[DFT-PBEsol] Co10Fe3Pt (P3m1), under biaxial strain of +1% in the (0001) plane: strain normal to the (0001) plane = -0.631 %
[DFT-PBE] Mg2TiSiO6 (Cm): mean distance from the Ti site to its first shell of neighbours = 1.747 Å